{"compound": "tetragonal MnFe₃PtNi₃", "space_group": "P4mm, No. 99", "system": "(110) face, 7.3 Å slab", "method": "r2SCAN", "mean nearest-neighbour (NN) spacing [Å]": 2.454, "slab thickness between the outermost nuclei [Å]": 6.214, "min. internuclear distance [Å]": 2.381}
{"compound": "Sn2Ge3", "space_group": "C2/c", "method": "optPBE-vdW", "density of electronic states g(E) within roughly 0.4 eV on either side of the Fermi level [states/eV per atom]": 0.113}
{"compound": "tetragonal PtPd₄Ni₄", "space_group": "I4/mmm, No. 139", "method": "PET-OMat-S (machine-learned potential)", "bulk modulus B0 [GPa]": 182}
{"compound": "rhombohedral NaBe₄As₃", "space_group": "R3̄m, No. 166", "system": "neutral As vacancy (V_{As}) (4-fold site), 32-atom supercell, elemental reference states", "method": "HSE06", "remark": "doubtful: it includes the strain energy of another functional's geometry", "E_f [eV]": 3.58}
{"compound": "Sc₃Pt₂", "system": "(101̄0) surface slab, about 12 Å thick, with palladium in place of the outermost platinum", "method": "HSE12s", "theoretical band gap [eV]": 0.00}
{"compound": "monoclinic Ta₆Ru₅Rh", "space_group": "C2/m, No. 12", "method": "HSE06", "remark": "doubtful: it includes the strain energy of another functional's geometry", "E_form [eV/atom]": -0.56}
{"compound": "trigonal Zr₂S", "space_group": "P3̄m1, No. 164", "method": "r2SCAN", "volume per atom [A^3/atom]": 20.3}
{"compound": "α-OsP4", "space_group": "P21/c", "system": "(010) surface, 18.7 Å film", "method": "PBEsol", "electron affinity χ [eV]": 4.92}